Computed values

With RPBE, we obtain for Si diffusion along the Σ11 (332)[1-10] symmetric tilt grain boundary in bcc W (remark: the same calculation in r2SCAN missed its lab check) a Q along [1-10] (formation + migration) of 3.48 eV, a Q along [11-3] (formation + migration) of 2.54 eV, a change in diffusion activation energy from bulk to boundary (direction of lowest activation energy) of -2.15 eV and an effective boundary activation energy with segregation, Q_gb + E_seg, minus the bulk activation energy (lowest-Q direction) of -3.31 eV.